First-principles data

α-SnF₂ (space group C2/c), (110) surface plane, outermost layer Sn, subsurface F and SnF₃ | r2SCAN | surface energy γ: 0.16 J/m2
Sr2RhSbO6 (space group P21/c), Ni on Rh's site, in the growth that favours it most | r2SCAN with HSE06 band edges (remark: further charges may be stable) | midgap formation energy: -0.22 eV
CaC2-type BaO₂, fluorine dopant on an oxygen site | r2SCAN with HSE06 band edges (remark: further charges may be stable) | N_unpaired (q = 0): 1 | N_unpaired (q = -1): 0.00
LaCu₂Ge₂ (space group I4/mmm), neutral germanium vacancy, Ge-rich limit | r2SCAN | formation energy without structural relaxation: 2.43 eV | Δμ_tot: 0.0 μB
t-ZrO₂, chlorine dopant on an oxygen site | r2SCAN with HSE06 band edges (remark: further charges may be stable) | (0/+) defect level above the top of the valence band: 5.18 eV | (0/+) defect level below the bottom of the conduction band: 0.52 eV
In₀.₄₉₂Ga₀.₅₀₈P (space group F4̄3m), random alloy | r2SCAN+rVV10 | heat of formation: -0.41 eV atom⁻¹
Ge₀.₉₃₈Zn₀.₀₆₂Se (space group Pnma), random alloy | r2SCAN+rVV10 | V/N: 23.9 A^3/atom
chalcopyrite Ga₀.₅Al₀.₅N, magnesium dopant on a gallium site | DD-RSH-CAM (remark: further charges may be stable) | (-/0) defect level above the top of the valence band: 1.06 eV | (-/0) defect level below the bottom of the conduction band: 3.81 eV
zinc-blende BN, Oᵢ migration, neutral charge state | r2SCAN (remark: this method missed its lab check) | activation energy for 3D migration: 2.12 eV
rock-salt SrS (space group Fm-3m), F on S's site, in the growth that favours it most | r2SCAN+rVV10 with HSE06 band edges | formation energy (charge +1, Fermi level at VBM): -2.14 eV | formation energy (charge 0, Fermi level at VBM): 1.25 eV
Pd₅Al₃ (space group Pbam), (010) surface plane, outermost layer Pd, subsurface Al | r2SCAN | surface energy γ: 1.76 J/m2
AlSb₀.₈₉₁P₀.₁₀₉ (space group F4̄3m), random alloy | r2SCAN+rVV10 | average Al–Sb nearest-neighbor distance: 2.66 angstrom | average Al–P nearest-neighbor distance: 2.43 angstrom